1. non-crystalline Ga-Zn oxide of metal composition Ga:Zn = 2:1, Ga atom (bonded to 4 O; 3.96 Å from the defect) at an O vacancy with two H 3.4 and 5.8 Å away (charge +2; as one H on metal and a hydroxyl; the missing O was bonded to 2 Ga and 1 Zn; the metals nearest to the vacant site are Ga at 1.7 Å, Ga at 2.0 Å, Zn at 2.2 Å, Ga at 3.3 Å and Zn at 3.4 Å): DFT-r2SCAN (remark: not checked against measurements; a learned potential made the glass; includes a lasting rearrangement of the glass; without the cell's charged background, about 0.2 eV higher per unit of positive charge; with the core hole its sign may differ) Ga 1s XPS binding energy shift (initial-state approximation) referenced to the mean of all Ga sites in the defect-free film 0.04 eV, change in the atom's initial-state Ga 1s binding energy on introducing the defect 0.30 eV
2. polar orthorhombic (Pca21) HfO2 with Ga on 9.38% of the cation sites and V on 9.38% of the cation sites, stress-free, one quasi-random Hf26Ga3V3O64 cell, single domain, axis 1 the long one and 3 along the polarization as counted from fluorite: r2SCAN+rVV10 (remark: not checked against measurements; uncertain, as one strain is very soft) d31 -14.0 pm/V, d32 -1.6 pm/V, d15 -13.5 pm/V, d24 7.7 pm/V
3. the reaction RhCp(CO)2* → RhCp(CO)* + CO* on Rh(211) precovered with 7.9 NH per nm², 1.78 nm² cell: r2SCAN+rVV10//rev-vdW-DF2 (remark: the same calculation in rev-vdW-DF2 missed its lab check on clean surfaces' barriers; an adsorbate's ring lies on the surface, and has nearly left its metal; the barrier may be too high, as the path starts above the reactants' lowest state; the slab's lower magnetic state isn't used) forward activation barrier from the adsorbed reactant 1.07 eV
4. 4H-SiC, (Cl(C)–As(Si)) defect complex, 4H polytype, charge -1, spin 1/2, on the hexagonal site of C and the hexagonal site of Si, about C1 symmetry, nucleus: C with 4 Si at 1.88 to 1.89 Å, 4.42 Å from the atom with the most spin: r2SCAN on HSE06 geometries spin density integrated over the atom's Voronoi cell 0.014 electrons
5. amorphous InGaZnO_x (In/Ga/Zn molar ratio 3/2/1), 14 O atoms (those within 4 Å of the defect) at an O vacancy (charge 0; the missing O was bonded to 1 In, 1 Ga and 1 Zn; nearest metals In at 1.8 Å, Ga at 2.5 Å, Zn at 2.6 Å, Zn at 2.7 Å and In at 3.3 Å): DFT-r2SCAN (remark: not checked against measurements; a learned potential made the glass; it may ionize in a larger cell) mean initial-state chemical shift in O 1s binding energy with respect to the same sites in the defect-free host -0.01 eV
6. step in which adsorbed TiCl4 and adsorbed H react to give adsorbed TiCl3 and adsorbed HCl on Si/Ti-terminated Ti5Si3(0001): RPBE//rev-vdW-DF2 (remark: this method puts whole depositions too far uphill; the program warned about an electronic state) ΔE of reaction with adsorbates at infinite separation 1.36 eV
7. first TS on the Si–N cleavage pathway for attack of HF together with H3O⁺ on the SiCN model cluster Si(OH)3-N(CH3)SiH3 in water, 3 further explicit waters, etchant at 1 mol/L, its parts already together, associative path; at this point: Si-F forms and H transfer: ωB97M-V/SMD//B3LYP-D4 Wiberg bond index of the Si–N bond to the leaving group 0.49, IAO atomic charge at the Si centre 1.88 e, net atomic charge of the leaving N from IAO population analysis -0.80 e, Wiberg bond index (WBI) for the incipient Si–F bond 0.17
8. SrTiO3 (perovskite, 8 f.u. cell, 4 Pb in place of Sr), single quasirandom supercell, lattice fixed at its zero-stress parameters, P42mc phase, a ≤ b ≤ c in pseudocubic notation, single-domain state at 0 K: DFT (LDA) (remark: the same calculation in r2SCAN+rVV10 missed its lab check; the cell is polar, so this may be a frozen ferroelectric's response; omits the quantum motion that keeps real SrTiO3 non-polar) large-signal permittivity along b over ±1 MV/cm 247, induced dielectric polarization P_ind (E ∥ b, 1 MV/cm) 21.80 μC/cm2, energy storage density at 1 MV/cm along b 10.20 J/cm³
9. α-quartz GeO2, Al(Ge) defect, spin state with total moment 2 μB for defect charge +1 and 1 μB for defect charge 0, metastable form of the defect at charge 0: DFT-r2SCAN (remark: one charge would lose its carrier to a band; from an extrapolated curve; such barriers missed their lab check, and real ones can be far lower) height of the crossing point above the initial-state minimum in the configuration coordinate diagram, hole capture at q = 0 0.15 eV, hole capture barrier from Marcus theory (initial charge state 0) 0.16 eV
10. non-crystalline In-Zn oxide of metal composition In:Zn = 5:1, O atom (bonded to 4 In; 2.98 Å from the defect) at an O vacancy holding one H (charge -1; as H on metal; the missing O was bonded to 4 In; nearest metals In at 2.0 Å, In at 2.2 Å, In at 2.3 Å, In at 2.4 Å and Zn at 3.3 Å): DFT-r2SCAN (remark: such values missed their lab check; a learned potential made the glass; it may ionize in a larger cell; metals trap two of the electrons, and in HSE06 such forms are almost never as stable as charge +1) C_Q(¹⁷O) -3.19 MHz, asymmetry ηQ of the quadrupole coupling tensor 0.13
11. monoclinic HfO2(001) hydroxylated to 7.6 bridging OH/nm², reaction O-H* + O-Sn(NMe2)3* → (O)2Sn(NMe2)2* + HNMe2 (later ligand exchange; following O-H* + Sn(NMe2)4 → O-Sn(NMe2)3* + HNMe2; the grafted Sn is bonded to two O and one OH of the surface), in-plane supercell area of 1.06 nm²: r2SCAN+rVV10 zero-point energy correction to the activation energy -0.08 eV, ZPE change from reactants to separated products 0.00 eV
12. reaction Ni(EtCp)2(g) + H2(g) + 2 SiH4(g) → NiSi2(s) + 7 C2H4(g): r2SCAN+rVV10//rev-vdW-DF2 (remark: this method missed its lab check, putting depositions too far uphill) ZPE-uncorrected reaction energy (electronic energies only) 0.26 eV, reaction free energy at 200 °C with each gas at 1 bar -1.86 eV, reaction free energy at 300 °C with each gas at 1 bar -2.37 eV, reaction free energy at 400 °C with each gas at 1 bar -2.88 eV
13. gaseous CdF2, name: cadmium difluoride: binary-encounter-Bethe (BEB) theory on Hartree-Fock orbitals with an ωB97M-V threshold (remark: this method missed its lab check) maximum of the total ionization cross section σ_ion(E) for electron collisions 6.05 Å²
14. InN(10-10) clean surface, reaction Ga(CH3)3(g) → Ga(CH3)2* + CH3* (dissociative adsorption; Ga(CH3)2 goes to the N atom and CH3 to the In atom) at two top atoms that face each other across a trough (bare In and bare N), A = 1.61 nm² per surface cell: rev-vdW-DF2//r2SCAN+rVV10 (remark: not checked against measurements) adsorption energy of the reactant before it reacts (negative values mean binding) -1.54 eV, energy change on going from the separated reactants to the product -1.82 eV
15. [Fe(CH2N5)(CH3N5)(OH)2(H2O)2]⁰(aq), octahedral, sextet, ligand bound by 2 ring N, protonated at ring N; ligand, in any protonation state: 5-aminotetrazolate: ωB97M-V/SMD//B3LYP-D4 with 12 explicit outer waters combined IAO charge of all outer-sphere H2O molecules -0.04 e
16. GeO2 on Ge(001), O atom (bonded to 2 Ge at 1.69 to 1.88 Å with an angle of 122°; 1.9 Å from the defect's centre; 5.3 Å into the amorphous GeO2 from the interface) at a Ge dangling bond (backed by three O) (charge -1; 3.4 Å into the amorphous GeO2 from the interface) in a stack: HSE06 ΔSCF (remark: atoms' shifts narrowly missed their lab check; one small model of the interface) O 1s chemical shift relative to the same atom in the absence of the defect -2.00 eV
17. amorphous InGaZnO_x (In/Ga/Zn molar ratio 3/1/2), O atom (bonded to 2 In, 1 Ga and 1 Zn; 3.16 Å from the defect) at an O vacancy with one H 2.0 Å away (charge -1; as H on metal; the missing O was bonded to 3 In; the metals nearest to the vacant site are In at 1.7 Å, In at 1.7 Å, In at 2.2 Å, Ga at 3.6 Å and Ga at 3.6 Å): HSE06 on r2SCAN geometries (remark: such values missed their lab check; a learned potential made the glass; metals trap two of the electrons, and in HSE06 such forms are almost never as stable as charge +1) C_Q(¹⁷O) 4.54 MHz
18. tellurobismuthite (Bi2Te3), Ba(Bi) defect: DFT-HSE06 minimum Ba–Te interatomic distance in charge state +1 3.34 Å, off-centre displacement of the Ba atom at charge +1 0.32 Å, minimum Ba–Te interatomic distance in charge state -1 3.36 Å, off-centre displacement of the Ba atom at charge -1 0.05 Å
19. MgO [Fm-3m], B on Mg's site next to Li on Mg's site, in its lowest form at each charge: HSEsol (remark: the supercell may bias an open shell's anisotropy; not checked against measurements) lowest principal value of the elastic dipole tensor for q = -1, EF = E_VBM (positive = expansive) -3.3 eV, second-largest principal value of the elastic dipole tensor Pij at q = -1 with the Fermi level at the valence band edge (positive sign for expansion) -1.3 eV, most positive principal value of the elastic dipole tensor for charge state -1, Fermi level pinned at the VBM (positive for an expansive defect) 7.7 eV
20. MeC(NMe)2 adsorbed on the Al/Ru-terminated RuAl(110) surface, 1.77 nm² cell, Me-amd: N,N'-dimethylacetamidinate: RPBE//rev-vdW-DF2 (remark: not checked against measurements) adlayer energy of formation normalized per adsorbate, 0.6 adsorbates per nm², reference gases CH4, NH3 and H2 4.80 eV, adlayer energy of formation normalized per adsorbate, 1.1 adsorbates per nm², reference gases CH4, NH3 and H2 4.82 eV, adlayer energy of formation normalized per adsorbate, 1.7 adsorbates per nm², reference gases CH4, NH3 and H2 4.82 eV, adlayer energy of formation normalized per adsorbate, 2.3 adsorbates per nm², reference gases CH4, NH3 and H2 4.87 eV, adlayer energy of formation normalized per adsorbate, 2.8 adsorbates per nm², reference gases CH4, NH3 and H2 5.12 eV, adlayer energy of formation normalized per adsorbate, 3.4 adsorbates per nm², reference gases CH4, NH3 and H2 5.40 eV
21. amorphous InGaZnO_x (In/Ga/Zn molar ratio 2/1/2), O atom (bonded to 2 In and 1 Zn; 3.54 Å from the defect) at an O vacancy (charge +2; the missing O was bonded to 3 In and 1 Zn; nearest metals Zn at 2.0 Å, In at 2.2 Å, In at 2.6 Å, Zn at 2.8 Å and In at 3.2 Å): DFT-r2SCAN (remark: such values missed their lab check; a learned potential made the glass) C_Q(¹⁷O) 4.61 MHz, asymmetry ηQ of the quadrupole coupling tensor 0.16
22. a free-standing (001) film of 6 cation layers cut from monoclinic (P21/c) Hf0.5Zr0.5O2, Hf and Zr in alternate planes, 2×1 cell, bare, doped with 1 Zn for Hf and 1 O vacancy per 53 Å² cell, dopants in the middle layers: r2SCAN on r2SCAN+rVV10 geometries (remark: not checked against measurements) E_sol (wurtzite ZnO consumed, monoclinic HfO2 released) 1.510 eV per Zn
23. monoclinic (P21/c) ZrO2 with Ga on 3.12% of the cation sites and V on 3.12% of the cation sites, stress-free, one quasi-random Zr30GaVO64 cell: DFT-PBEsol mean strain-clamped static permittivity, electronic plus ionic 21.8, lowest principal static dielectric constant at constant strain 17.8, intermediate principal static dielectric constant at constant strain 22.7, largest principal static dielectric constant at fixed strain 24.9
24. Re adatom on a free-standing 1H-WS2 monolayer with two neighbouring V_S2 column vacancies, top and bottom S missing in each: r2SCAN+rVV10 (remark: this method missed its lab check; at its deepest site the atom has taken the place of one W, which it pushed off) E_sheet + E_free atom − E_sheet+atom at the most stable site 5.25 eV, energy relative to bulk Re at its deepest site 2.71 eV, most favorable site energy, adatom on the perfect sheet as reference -4.10 eV